matlockite-type calcium hydride bromide by G0W0 with the Bethe-Salpeter equation (from r²SCAN) (remark: estimated for the indirect exciton, with the direct one at 6.25 eV) -> calculated optical gap by G0W0 and the Bethe-Salpeter equation 6.12 eV
K2Li4S3 [I4/mmm] by G0W0 with the Bethe-Salpeter equation (from r²SCAN) -> calculated optical gap by G0W0 and the Bethe-Salpeter equation 5.04 eV, energy of the lowest direct exciton by G0W0 and the Bethe-Salpeter equation 5.07 eV, calculated binding energy of the exciton that the optical gap counts 0.47 eV
BaMgNH [P4/nmm] by G0W0 with the Bethe-Salpeter equation (from r²SCAN) -> calculated optical gap by G0W0 and the Bethe-Salpeter equation 2.90 eV, energy of the lowest direct exciton by G0W0 and the Bethe-Salpeter equation 2.94 eV, calculated binding energy of the exciton that the optical gap counts 0.31 eV
RbNaO [P4/nmm] by G0W0 with the Bethe-Salpeter equation (from r²SCAN) (remark: estimated for the indirect exciton, with the direct one at 4.34 eV) -> calculated optical gap by G0W0 and the Bethe-Salpeter equation 4.21 eV
NaLiO [P4/nmm] by G0W0 with the Bethe-Salpeter equation (from r²SCAN) -> calculated optical gap by G0W0 and the Bethe-Salpeter equation 5.91 eV, energy of the lowest direct exciton by G0W0 and the Bethe-Salpeter equation 5.91 eV, calculated binding energy of the exciton that the optical gap counts 0.81 eV
Cs3BP2 [R-3m] by G0W0 with the Bethe-Salpeter equation (from r²SCAN) -> calculated optical gap by G0W0 and the Bethe-Salpeter equation 2.61 eV, energy of the lowest direct exciton by G0W0 and the Bethe-Salpeter equation 2.68 eV, calculated binding energy of the exciton that the optical gap counts 0.54 eV
Cs3PO3Se [P21/m] by G0W0 with the Bethe-Salpeter equation (from r²SCAN) -> calculated optical gap by G0W0 and the Bethe-Salpeter equation 4.82 eV, energy of the lowest direct exciton by G0W0 and the Bethe-Salpeter equation 4.82 eV, calculated binding energy of the exciton that the optical gap counts 0.95 eV
orthorhombic potassium magnesium chloride by G0W0 with the Bethe-Salpeter equation (from r²SCAN) -> calculated optical gap by G0W0 and the Bethe-Salpeter equation 7.39 eV, energy of the lowest direct exciton by G0W0 and the Bethe-Salpeter equation 7.39 eV, calculated binding energy of the exciton that the optical gap counts 0.80 eV